DFT results

β-gallia, zinc–hafnium defect pair (Zn$_\text{Ga}$–Hf$_\text{Ga}$), ground-state structure at each charge state q | hybrid DFT (HSE06) (remark: not checked against measurements) | ΔE$_f$ (q = 0) at a hydrostatic volume change ΔV/V$_0$ = -1.5% 200 meV | ΔE$_f$ (q = 0) at a hydrostatic volume change ΔV/V$_0$ = +1.5% -197 meV | strain-induced shift in formation energy under -2% in-plane biaxial strain on (001), charge state q = 0 349 meV | strain-induced shift in formation energy under +2% in-plane biaxial strain on (001), charge state q = 0 -366 meV | ΔE$_f$ (q = 0) at -1% strain under uniaxial stress along [100] 42 meV | ΔE$_f$ (q = 0) at +1% strain under uniaxial stress along [100] -41 meV
wurtzite gallium mononitride, germanium–fluorine defect pair (Ge$_\text{Ga}$–F$_\text{N}$), spin state with total moment 0 μB for defect charge +3 and 1 μB for defect charge +2 | hybrid DFT (HSE06) (remark: one charge is never the lowest (negative U); the pair isn't bound at some charges; from an extrapolated curve; such values missed their lab check) | reorganization energy in charge state +2, from the optimized geometry of charge state +3 1.67 eV
amorphous oxide with a metal composition of In:Ga:Zn = 1:4:1, Ga atom (bonded to 4 O; 3.95 Å from the defect) at an O vacancy holding one H (charge +1; as H on metal; the missing O was bonded to 2 Ga and 1 Zn; nearest metals Ga at 1.7 Å, Ga at 2.2 Å, Zn at 2.7 Å, Ga at 2.9 Å and Ga at 3.5 Å) | LAK on r2SCAN geometries (remark: such values missed their lab check; a learned potential made the glass) | ⁷¹Ga C_Q 13.4 MHz
F-43m CdTe host with bromine incorporated at 3.12% of the tellurium lattice positions (4.5×10²⁰ cm⁻³), periodic impurity array (q = 0), undoped r2SCAN+rVV10 latt. params., w/o SOC | TASK on r2SCAN geometries (remark: the same calculation in HSE06 missed its lab check) | shift of the absorption onset to higher energy on filling the rigid bands of the undoped host with as many electrons 0.989 eV | optical effective mass m*$_{opt}$ from rigidly filling the undoped host's conduction band with as many electrons 0.396 mₑ | rigid-band unscreened plasma energy of the pristine host at equal electron density 1.25 eV
amorphous InZnO_x (In/Zn = 5/1), In atom (bonded to 5 O and 1 H; to 6 O without the defect; 2.05 Å from the defect) at an O vacancy holding two H (charge 0; as two H on metals; the missing O was bonded to 3 In; nearest metals In at 2.0 Å, In at 2.1 Å, In at 2.2 Å, In at 3.3 Å and Zn at 3.3 Å) | DFT (r2SCAN) (remark: not checked against measurements; a learned potential made the glass; with the core hole its sign may differ) | initial-state In 1s core-level shift (CLS) from the mean In binding energy in the defect-free film 0.01 eV | change in the atom's initial-state In 1s binding energy on introducing the defect 0.66 eV
uncovered Al(111) surface, reaction ZnEt* → Zn* + Et* (further dissociation; following ZnEt2 → ZnEt* + Et*; the grafted Zn is bonded to three Al of the surface), 1.10 nm² surface cell | RPBE//r2SCAN+rVV10 (remark: not checked against measurements) | activation energy 0.86 eV | reverse activation energy 0.45 eV
reaction RhCp(CO)2* → Rh(CO)2* + (Cp)* on Rh(211) precovered with 11.2 H per nm², surface cell area 1.78 nm² | harmonic transition-state theory on rev-vdW-DF2 (remark: this method missed its lab check on clean surfaces' barriers; only an estimate, as no saddle converged; may be too fast, as any rise to the separated fragments isn't counted) | log10(reaction probability per collision from the gas) at 300 °C, site blocking by the layer ignored 0.0
gaseous Cr(CO)4(PMe3), name: tetracarbonyl(trimethylphosphine)chromium | ωB97X-D3(BJ) | shortest center-to-ligand Cr-C distance 1.824 Å | longest Cr–C distance from the central atom to a ligand 1.893 Å | r(Cr-P) 2.324 Å | C-Cr-C bond angle (min.) 90 degrees | maximum C-Cr-C angle 179 degrees | smallest ∠(C–Cr–P) 90 degrees
low-cristobalite SiO$_2$(101) (single-silanol coverage: 4.9 nm⁻²), band of the O-H stretch of OH bonded to Hf and Si (one mode per cell) at the reacting site after the step O-HfCl3* + MeNH2 → O-HfCl2(NHMe)* + HCl (earlier: HfCl4 binds at O-H and loses Cl as HCl), cell area 1.6 nm² | r2SCAN+rVV10 (remark: such values missed their lab check in r2SCAN+rVV10; the product may have lower forms) | harmonic vibrational wavenumber ν̃ 3669 1/cm | fundamental frequency in the Morse oscillator model 3476 1/cm | harmonic wavenumber with deuterium substituted for hydrogen 2671 1/cm
β-Si$_3$N$_4$(0001) slab covered with 6.0 F/nm² and 6.0 NH/nm², etch step (*N)2(*NH)SiF + HF(g) + NH3(g) → (*N)(*NH)SiF2 + *NH + NH3(g) (HF breaking the Si-N back bond (to *N), with NH3 as the proton's relay), 1.50 nm² surface cell | transition-state theory on HSE06-D3(BJ)//r2SCAN+rVV10 with a ωB97M-V cluster correction (remark: r2SCAN+rVV10 missed its lab check on barriers) | log10 of the rate constant in s⁻¹ for passage from the adsorbed state through the TS at 25 °C -8.8 | log10 of the rate constant in s⁻¹ for passage from the adsorbed state through the TS at 250 °C 0.0 | log10 of the rate constant in s⁻¹ for passage from the adsorbed state through the TS at 600 °C 4.8
first transition state in the aqueous oxidation of the Si-Si bond of SiF3-Si(SiH3)2GeH3 (a cluster model of SiGe) by peracetic acid, 3 further explicit waters, etchant at 1 mol/L, multistep oxidation; at this point: Si-O forms and H transfer | ωB97M-V/SMD//B3LYP-D4 | WBI(Si–Si_leaving) 0.90 | IAO charge on the central Si atom 1.67 e | intrinsic atomic orbital (IAO) charge of the departing silicon -0.23 e | Wiberg bond order (WBO) of the forming silicon–oxygen bond 0.28
amorphous HfO$_2$ with a surface OH density of 6.7 nm⁻², gain peak (mostly the umbrella of CH3 bonded to Si) in the infrared difference spectrum (after less before, reacting groups only, field normal to the surface, 20 cm-1 line width) of the step O-H* + SiMe3(NMe2) → O-SiMe3* + HNMe2, cell area 1.2 nm² | r2SCAN+rVV10 (remark: not checked against measurements; one small patch, and a learned potential made the glass; the product may have lower forms) | increase in I$_{IR}$ per cell, reported as one line of the same peak amplitude 29 km/mol
surface reaction OCFO_ads → CO$_2$_ads + F_ads on single-crystal Cu(111) | harmonic transition-state theory on r2SCAN+rVV10//rev-vdW-DF2 (remark: the same calculation in rev-vdW-DF2 missed its lab check on barriers) | log10(k$_1$/s⁻¹), forward step, T = 200 °C 7.6 | log10(k$_1$/s⁻¹), forward step, T = 300 °C 8.7 | log10(k$_1$/s⁻¹), forward step, T = 400 °C 9.5 | log10(k$_{rev}$/s⁻¹) at 300 °C, per site at unit coverages 5.3
amorphous oxide with a metal composition of In:Ga:Zn = 1:2:1, 16 O atoms (those within 4 Å of the defect) at an O vacancy holding two H (charge 0; as two H on metals; the missing O was bonded to 2 In, 1 Ga and 1 Zn; nearest metals Zn at 2.1 Å, In at 2.2 Å, Ga at 2.3 Å, In at 2.4 Å and In at 3.3 Å) | DFT (r2SCAN) (remark: not checked against measurements; a learned potential made the glass) | mean O 1s ΔBE (initial state, same atoms, defective minus defect-free) 0.00 eV
amorphous Si2N2O with 1.7 NH2, 3.4 OH and 3.4 NH per nm², reaction NH2* + H2S → SH* + NH3 (surface group's replacement), 1.18 nm² cell | r2SCAN+rVV10 (remark: one patch of a glass that a learned potential made; so low a frequency is only rough) | TS imaginary frequency (lower bound) 108 1/cm
ordered GeSe$_{0.25}$S$_{0.75}$ [P$\bar{1}$], aluminum replacing germanium (Al$_\text{Ge}$), ordered alloy, 2i site 3-fold coordinated by S, average bond length 2.44 Å, elemental reservoirs | hybrid DFT (HSE06) (remark: not checked against measurements) | formation energy with the Fermi level at midgap -0.49 eV | stable charge state q at midgap E$_F$ 0.00 e | charge-state +1 formation energy (E$_F$ at the VB maximum) -1.28 eV | charge-state 0 formation energy (E$_F$ at the VB maximum) -0.49 eV | charge-state -1 formation energy (E$_F$ at the VB maximum) 0.34 eV